Simulation summary

When ordered Mg2LaAl0.5In0.5O in I4/mmm, tetragonal is calculated with HISS, the density of states within about 0.2 eV of the Fermi level is 0.156 states/eV per atom. When the zirconium tin oxide ZrSn5O3 in P31m, trigonal is calculated with DFT (PBEsol) (remark: doubtful), the density of states within about 0.2 eV of the Fermi level is 0.481 states/eV per atom. When Pd8SnGe in C2/m is calculated with WC, the density of states within about 0.2 eV of the Fermi level is 0.466 states/eV per atom. We ran HSE06 hybrid DFT on ordered Ba0.5Ca0.5 in Cmmm, orthorhombic (on the lattice of BaSr) and found that its density of states within about 0.2 eV of the Fermi level is 1.159 states/eV per atom and its mean Fermi velocity is 2.763 10⁵ m/s. We ran r2SCAN-L on intermetallic Ca2PdZn3 in R-3m, rhombohedral and found that its density of states within about 0.2 eV of the Fermi level is 0.579 states/eV per atom. When intermetallic In2SnPb in I-4m2, tetragonal (+1% uniaxial strain along [010]) is calculated with SOGGA, the density of states within about 0.2 eV of the Fermi level is 0.528 states/eV per atom, the energy relative to the unstrained cell is 0.178 meV/atom and the uniaxial stress, positive in tension is 0.239 GPa. We ran DFT (PBEsol) on Al4BaGeSi2 in P4/mmm, tetragonal and found that its density of states within about 0.2 eV of the Fermi level is 0.444 states/eV per atom. We ran DFT-LDA on the molybdenum nickel arsenide MoNiAs in P-62m, hexagonal (remark: doubtful: the average over energy may be far from the value at the Fermi level itself, and can even change the other way) and found that its density of states within about 0.2 eV of the Fermi level is 0.827 states/eV per atom. We ran TASK on H2In2SeTe in P-6m2, hexagonal and found that its density of states within about 0.2 eV of the Fermi level is 0.315 states/eV per atom. When the vanadium oxide VO in P4/nmm, tetragonal is calculated with HSE06 hybrid DFT, the density of states within about 0.2 eV of the Fermi level is 0.411 states/eV per atom and the mean Fermi velocity is 6.246 10⁵ m/s. We ran MVS on Na2SSnTe2 in P3m1, trigonal (remark: doubtful) and found that its density of states within about 0.2 eV of the Fermi level is 0.510 states/eV per atom. We ran r2SCAN meta-GGA on La2BiO2 in I4/mmm (+1.12% shear strain between [001] and [100]) and found that its density of states within about 0.2 eV of the Fermi level is 0.154 states/eV per atom, its energy relative to the unstrained cell is 0.214 meV/atom and its shear stress is 0.258 GPa. When As2BaInS4 in I222, orthorhombic is calculated with r2SCAN+SOC, the density of states within about 0.2 eV of the Fermi level is 0.207 states/eV per atom. We ran HISS on Mg2PbSiBi4 in I-4 and found that its density of states within about 0.2 eV of the Fermi level is 0.014 states/eV per atom. We ran DFT-LDA on intermetallic Ca5Mg in P-62m, hexagonal (remark: doubtful: the average over energy may be far from the value at the Fermi level itself, and can even change the other way) and found that its density of states within about 0.2 eV of the Fermi level is 1.027 states/eV per atom. We ran r2SCAN-L on NaCl-type InP (-2.25% uniaxial strain along [111]) and found that its density of states within about 0.2 eV of the Fermi level is 0.527 states/eV per atom, its mean Fermi velocity is 6.540 10⁵ m/s, its energy relative to the unstrained cell is 3.143 meV/atom and its uniaxial stress, positive in tension is -2.058 GPa. When the magnesium scandium vanadium nitride MgScV2N in P4/mmm, tetragonal is calculated with MS-PBEl, the density of states within about 0.2 eV of the Fermi level is 0.798 states/eV per atom. We ran rSCAN on CSi3Sn4 in P3m1, trigonal (+0.75% biaxial strain in the (0001) plane) and found that its density of states within about 0.2 eV of the Fermi level is 0.084 states/eV per atom. When the scandium hafnium boride ScHf2B6 in P6/mmm, hexagonal is calculated with r2SCAN-L, the density of states within about 0.2 eV of the Fermi level is 0.162 states/eV per atom. When intermetallic CoAl4 in I4/mmm, tetragonal (+1.12% shear strain between [110] and [001]) is calculated with rSCAN, the density of states within about 0.2 eV of the Fermi level is 0.393 states/eV per atom. When the magnesium copper boride Mg2Cu6B in Fm-3m, cubic is calculated with DFT (PBEsol), the density of states within about 0.2 eV of the Fermi level is 0.260 states/eV per atom. When LuOs2Al2B in P4/mmm is calculated with AM05+U+SOC, the density of states within about 0.2 eV of the Fermi level is 0.385 states/eV per atom. We ran rVV10 on intermetallic ZrPd2Zn3 in P4mm, tetragonal and found that its density of states within about 0.2 eV of the Fermi level is 0.619 states/eV per atom. We ran vdW-DF3-opt1 on intermetallic Ta2Au in Fmmm, orthorhombic and found that its density of states within about 0.2 eV of the Fermi level is 0.624 states/eV per atom and its mean Fermi velocity is 5.076 10⁵ m/s.